SrAl<sub>2</sub>HfO<sub>6</sub> (P4/mmm, No. 123), at 15 GPa by DFT (PBEsol) → volume per atom 9.3 Å³/atom
LaB<sub>12</sub>Si (P4/mmm, No. 123) by DFT (PBEsol) → electronic density of states near the Fermi level (within about 0.4 eV) 0.140 states/eV per atom
α-Sn (Fd-3m), at 3 GPa by DFT (LDA) (remark: doubtful) → electronic density of states near the Fermi level (within about 0.2 eV) 0.047 states/eV per atom
Fe4Co8GaSi3 (R-3m) by DFT (PBE) → volume per atom 11.3 Å³/atom
VO (R-3m), -1% uniaxial strain along [0001] by mBJ → maximum site-projected spin moment 2.441 μ_B
ScPO<sub>4</sub> (I-4, No. 82) by MACE-MPA-0 (machine-learned potential) → lowest Γ-point phonon frequency excluding acoustic modes (imaginary reported as negative) 46.46 1/cm
BaCdAsF (P4/nmm), +1% uniaxial strain along [001] by MACE-MPA-0 (machine-learned potential) → volume per atom 24.7 Å³/atom
NaYAsBr (R3m, No. 160) by DFT (r2SCAN) (remark: without LO-TO splitting) → ω<sub>max</sub>(Γ) 208 1/cm